{"compound": "alpha-cristobalite SiO2", "system": "neutral Si vacancy (VSi), 24 atoms/cell", "method": "HSE06@PBE", "theoretical widest gap near the Fermi level [eV]": 3.738, "theoretical gap between filled and empty levels [eV]": 2.144, "net spin moment of the cell [μB]": 4, "largest spin moment on one atom [μB]": 0.565, "measured": "undoped SiO2 (phase not stated): band gap = 9.0 eV (indirect)"}
{"compound": "In4Ga2As3Sb3", "space_group": "Cm", "method": "PBE", "density [g/cm³]": 5.360, "mean distance to the nearest neighbour [Å]": 2.649, "lattice constant a [Å]": 23.01, "lattice constant b [Å]": 4.425, "lattice constant c [Å]": 7.664, "β of the conventional cell [°]": 109.2}